Computed values

| Formula | Symmetry | System | Functional | Remark | Formation energy [eV] |
|---|---|---|---|---|---|
| Tl2HgSiSe4 | No. 121 | neutral H interstitial (H_i), 32-atom cell, from the pure elements | BEEF-vdW | doubtful: it includes the strain energy of another functional's geometry | 1.3 |
| MoCuAl2 | No. 123 | neutral Mo vacancy (V_Mo), 32-atom cell, from the pure elements | AM05 | doubtful: it includes the strain energy of another functional's geometry | 0.4 |
| TiNbMo6 | No. 123 | neutral Ti vacancy (V_Ti), 32-atom cell, from the pure elements | SevenNet-0 (machine-learned potential) | - | 3.1 |
| LaNbSi3 | No. 194 | neutral Nb self-interstitial (Nb_i), 30-atom cell, from the pure elements | DFT-LDA | doubtful: it includes the strain energy of another functional's geometry | 3.3 |
| Si2GeN4 | P21/m | neutral Si vacancy (site 2 of 2), 28-atom cell, from the pure elements | PET-OMat-S (machine-learned potential) | - | 11.3 |
| In8P3As5 | No. 160 | neutral In vacancy (V_In) (site 3 of 8), 48-atom cell, from the pure elements | DFT (r2SCAN) | doubtful | 4.7 |
| MgVI4 | - | neutral I vacancy (next to 1 Mg and 2 V) in a sheet, 36-atom cell, from the pure elements | SevenNet-l3i5 (machine-learned potential) | - | 2.4 |
| Mg3La2Zn3 | No. 160 | neutral antisite La on the Mg sublattice (La_Mg) (next to 4 La, 4 Mg and 6 Zn), 32-atom cell, from the pure elements | hybrid DFT (HSE06) | doubtful: it includes the strain energy of another functional's geometry | 1.3 |